When Zr₂Pt₂GaAl (No. 38) is calculated with r²SCAN, the density of states within about 0.4 eV of the Fermi level is 0.599 states/eV per atom. We ran r²SCAN on LaPtGa3 (Fmm2) and found that its density of states within about 0.4 eV of the Fermi level is 0.431 states/eV per atom.